r²SCAN run on CsZn4(BO3)3 (P2/c) finished: Cs-site Vzz = 12.1 ×10²¹ V/m², electric field gradient asymmetry η at the cesium nucleus = 0.37, Cs quadrupolar coupling magnitude = 1.00 MHz, frequency of the uppermost Cs NQR line = 0.212 MHz
r²SCAN run on Hf2CS (R3m, No. 160) finished: C-site Vzz = 0.22 ×10²¹ V/m², electric field gradient asymmetry η at the carbon nucleus = 0.00, S-site Vzz = 2.61 ×10²¹ V/m², electric field gradient asymmetry η at the sulfur nucleus = 0.00, S quadrupolar coupling magnitude = 4.38 MHz, frequency of the uppermost S NQR line = 2.19 MHz
r²SCAN run on IrRhNiW (I-4m2, No. 119) finished: Rh-site Vzz = 2.19 ×10²¹ V/m², electric field gradient asymmetry η at the rhodium nucleus = 0.00
r²SCAN run on MgSb2O4 (P4_2/mbc, No. 135) finished: Mg-site Vzz = 1.31 ×10²¹ V/m², electric field gradient asymmetry η at the magnesium nucleus = 0.06, Mg quadrupolar coupling magnitude = 6.30 MHz, frequency of the uppermost Mg NQR line = 1.89 MHz, Sb-site Vzz = -38.7 ×10²¹ V/m², electric field gradient asymmetry η at the antimony nucleus = 0.16
r2SCAN+rVV10 run on GaYBa2S5 (P-1, No. 2) finished: Y-site Vzz = 2.95 ×10²¹ V/m², electric field gradient asymmetry η at the yttrium nucleus = 0.57, Ga-site Vzz = 4.53 ×10²¹ V/m², electric field gradient asymmetry η at the gallium nucleus = 0.88, Ga quadrupolar coupling magnitude = 18.7 MHz, frequency of the uppermost Ga NQR line = 10.5 MHz
r²SCAN run on Ti3MgLa2Ba2O12 (R-3m, No. 166) finished: Ba-site Vzz = 4.25 ×10²¹ V/m², electric field gradient asymmetry η at the barium nucleus = 0.00, Ba quadrupolar coupling magnitude = 24.3 MHz, frequency of the uppermost Ba NQR line = 12.1 MHz, La-site Vzz = -6.95 ×10²¹ V/m², electric field gradient asymmetry η at the lanthanum nucleus = 0.00
r²SCAN run on TmPdAs (Pnma) finished: As-site Vzz = 11.3 ×10²¹ V/m², electric field gradient asymmetry η at the arsenic nucleus = 0.27, As quadrupolar coupling magnitude = 85.0 MHz, frequency of the uppermost As NQR line = 43.0 MHz
r²SCAN run on CuBaCsF6 (C2/m, No. 12) finished: Cs-site Vzz = -10.4 ×10²¹ V/m², electric field gradient asymmetry η at the cesium nucleus = 0.12, Cs quadrupolar coupling magnitude = 0.866 MHz, frequency of the uppermost Cs NQR line = 0.185 MHz, Ba-site Vzz = -15.3 ×10²¹ V/m², electric field gradient asymmetry η at the barium nucleus = 0.43